[AM05] AuIn2 [Fm-3m], +1.6% uniaxial strain along [111], other dimensions held: electronic density of states near the Fermi level (within about 0.2 eV) = 0.348 states/eV per atom, average Fermi velocity = 11.74 10⁵ m/s, elastic strain energy = 1.735 meV atom⁻¹, σ (uniaxial, tension positive) = 1.604 GPa
[LAK] BaZnInGa₂ [Imm2]: electronic density of states near the Fermi level (within about 0.2 eV) = 0.339 states/eV per atom
[WC] Ca₂ScRuO₆ [Fm3̄m] (remark: not the ground state): electronic density of states near the Fermi level (within about 0.2 eV) = 0.349 states/eV per atom, spin polarization near the Fermi level = 19.86 %, max. atomic spin moment ms = 1.337 μ_B
[OFR2] Ni₂In [Fd3̄m]: electronic density of states near the Fermi level (within about 0.2 eV) = 1.259 states/eV per atom